crystal & symmetry & case & method & remark & result \\
\hline
substrate-free 1L 2H-MoS$_{2}$ with one S adatom & - & - & rev-vdW-DF2 & - & most stable charge with Fermi level in mid gap 0.00 e \\
bare TiN(100) & - & trimethoxy(phenyl)silane adsorbed, 1.16 nm² cell & transition-state theory on rev-vdW-DF2//r²SCAN+rVV10 & not checked against measurements; crowded by its periodic images & Arrhenius activation energy of molecular desorption (250 °C) 1.97 eV; log10 of the rate constant of molecular desorption in s⁻¹ (150 °C) -0.7; log10 of the rate constant of molecular desorption in s⁻¹ (250 °C) 3.8; log10 of the rate constant of molecular desorption in s⁻¹ (350 °C) 6.8; log10 of the rate constant of molecular desorption in s⁻¹ (450 °C) 9.0 \\
antiparallel SnSe$_{2}$/HfSe$_{2}$ heterobilayer (SnSe$_{2}$ on top) sliding from AbC AcB to AbC BaC stacking & - & registry given bottom first, anions in caps, strained to a shared lattice constant a & HSE06-D3(BJ) on r²SCAN+rVV10 geometries & not checked against measurements & change in the electrostatic potential step (vacuum above minus below) -70.8 mV; switchable 2D polarization (half the magnitude of the change in the vertical dipole per area) 0.313 pC/m \\
monoclinic HfO2 & P21/c & Si on Hf's site next to interstitial O, charge +1, spin 1/2, about C1 symmetry, nucleus: Hf with 7 O at 2.05 to 2.21 Å, 2.98 Å from the atom with the most spin & r²SCAN on HSE06 geometries & the isotropic part lacks core polarization & isotropic ¹⁷⁷Hf hyperfine coupling a 6.69 MHz; axial ¹⁷⁷Hf hyperfine coupling b (A∥ = a + 2b) 1.59 MHz \\